H/Cl-terminated Si(111) (H:Cl = 2:1, ε = +2.5%) by our DFT code (LDA) -> surface grafting energy -0.240 eV per site, surface ionization potential 5.18 eV, electron affinity (E_vac − E_C) 4.87 eV
Si(111) surface with 2/3 ML Cl and 1/3 ML NC at a strain of −1% by DFT-PBEsol -> surface grafting energy -0.519 eV per site
⅓ Cl + ⅓ F + ⅓ H on diamond (111) by DFT-PBEsol -> surface grafting energy 0.861 eV per site
⅔ CF3 + ⅓ P on Ge(111) at +0.5% strain by DFT-PBEsol -> surface grafting energy 0.705 eV per site
⅔ CN + ⅓ P on the C face of 3C-SiC(111) at −3% strain by DFT-PBEsol -> surface grafting energy 0.415 eV per site
H/OH/SH-terminated Si(111) (θ = 1/3 each, ε = −2%) by VASP (PBE) -> surface grafting energy -0.316 eV per site, surface ionization potential 4.67 eV, electron affinity (E_vac − E_C) 4.31 eV
As/P-terminated Ge(111) (As:P = 2:1, ε = −0.5%) by our DFT code (LDA) -> surface grafting energy 0.322 eV per site, surface ionization potential 5.22 eV, electron affinity (E_vac − E_C) 5.22 eV
Br/3C-SiC(111) (Si face) by our DFT code (LDA) -> surface grafting energy -0.00783 eV per site
CN-terminated C-face 3C-SiC(111) under +2.5% strain by VASP (PBE) -> surface grafting energy 0.910 eV per site, surface ionization potential 11.0 eV, electron affinity (E_vac − E_C) 9.77 eV
⅔ I + ⅓ OH on Si(111) at +1% strain by DFT-PBEsol -> surface grafting energy -0.605 eV per site